Compound & Symmetry & Case & Theory & Remark & Result \\
\hline
GaAs & - & Ga–O defect pair (Ga_As–O_As), global-minimum configuration found for each charge state & HSE06 & the spin is unsure & relaxation volume ΔV_rel of the +1 charge state, Fermi energy at the valence band edge -5.5 Å³; relaxation volume ΔV_rel of the +1 charge state, Fermi energy at the conduction band edge 13.4 Å³; biaxial strain coefficient of the defect formation energy ((001) plane, tensile positive), lowest value over all orientations, charge state +1, Fermi energy at the valence-band edge 6 meV/%; largest (most positive) strain derivative of the formation energy among defect orientations, (001) biaxial tension, charge state +1, Fermi level at the valence band maximum 46 meV/%; minimum ∂E_form/∂ε over orientations, uniaxial tension along [110] with lateral relaxation, charge state +1, Fermi level at Ev -60 meV/%; upper limit over orientations of the formation energy vs. tensile strain slope, uniaxial stress along [110], charge +1, Fermi energy at the valence band edge 93 meV/% \\
monoclinic ZrO2 & - & Ti–vacancy defect pair (Ti_Zr–V_O), global-minimum configuration found for each charge state & r²SCAN & not checked against measurements & relaxation volume ΔV_rel of the +1 charge state, Fermi energy at the valence band edge -5.0 Å³; relaxation volume ΔV_rel of the +1 charge state, Fermi energy at the conduction band edge -4.9 Å³ \\
alpha-Al2O3 & R-3c & Ca–Si defect pair (Ca_Al–Si_Al), global-minimum configuration found for each charge state & DD-r2SCAN & not checked against measurements & V_rel (q = 0) 8.5 Å³; rate of change of formation energy with (001) in-plane biaxial tensile strain at charge 0 -304 meV/%; formation energy change per unit tensile strain under [100] uniaxial stress, defect charge 0 -107 meV/% \\
MgO & - & interstitial Al (Al_i), at the lowest point of the migration energy curve & r²SCAN & not checked against measurements & relaxation volume ΔV_rel of the +1 charge state, Fermi energy at the valence band edge 29.2 Å³; relaxation volume ΔV_rel of the +1 charge state, Fermi energy at the conduction band edge 39.0 Å³ \\
Nb & - & Sc at a substitutional site (Sc_Nb) & RPBE & the same calculation in PBEsol missed its lab check & trace of the relaxation volume tensor 4.3 Å³; strain derivative of the formation energy under tensile biaxial strain in the (110) plane -23 meV/%; strain derivative of the defect formation energy under uniaxial tension along [100] -13 meV/% \\
cubic Y2O3 & Ia-3 & Ca on Y's site next to a vacancy of Y, in the lowest form on its migration path & HSE06 & the pair may not be bound; a rival form or path lies close; not checked against measurements & relaxation volume ΔV_rel of the -4 charge state, Fermi energy at the valence band edge 20.0 Å³; relaxation volume ΔV_rel of the -4 charge state, Fermi energy at the conduction band edge 1.4 Å³ \\
Ni & - & Mg-vacancy complex (Mg_Ni–V_Ni), at the lowest point of the migration energy curve & RPBE & this method missed its lab check & trace of the relaxation volume tensor 1.3 Å³ \\
tetragonal GeO2 & - & Al–Ga defect pair (Al_Ge–Ga_Ge), global-minimum configuration found for each charge state & HSE06 & not checked against measurements & relaxation volume ΔV_rel of the -1 charge state, Fermi energy at the valence band edge 3.2 Å³; relaxation volume ΔV_rel of the -1 charge state, Fermi energy at the conduction band edge -5.2 Å³ \\
beta-Ga2O3 & C2/m & Be–Ti defect pair (Be_Ga–Ti_Ga), global-minimum configuration found for each charge state & DD-r2SCAN & not checked against measurements & relaxation volume ΔV_rel of the -1 charge state, Fermi energy at the valence band edge -3.3 Å³; relaxation volume ΔV_rel of the -1 charge state, Fermi energy at the conduction band edge -10.5 Å³ \\
trigonal Pt2Al3 & P-3m1 & N–vacancy defect pair (N_i–V_Al), Al(1a) vacancy & r²SCAN & only metastable, as the same atoms are lower as a pair & point-defect relaxation volume from a 180-site supercell calculation 5.4 Å³; distance from the point-defect atom to the closest aluminum atom 1.84 angstrom; N–vacancy-centre distance 2.44 angstrom; net atomic charge of the N defect atom from Bader analysis -2.08 e \\
wurtzite BeO & P63mc & F–vacancy defect pair (F_O–V_Be), global-minimum configuration found for each charge state & HSEsol & not checked against measurements & V_rel (q = 0) 2.5 Å³; rate of change of formation energy with (001) in-plane biaxial tensile strain at charge 0 -48 meV/%; minimum ∂E_form/∂ε over orientations, uniaxial tension along [100] with lateral relaxation, charge state 0 -35 meV/%; strain sensitivity of the defect formation energy under [100] uniaxial tensile stress, signed maximum over orientations (q = 0) 1 meV/% \\
AlAs & - & Hf–vacancy defect pair (Hf_Al–V_Al), at the lowest point of the migration energy curve & GGA-PBEsol & not checked against measurements & relaxation volume ΔV_rel of the -2 charge state, Fermi energy at the valence band edge -13.9 Å³; relaxation volume ΔV_rel of the -2 charge state, Fermi energy at the conduction band edge -6.4 Å³ \\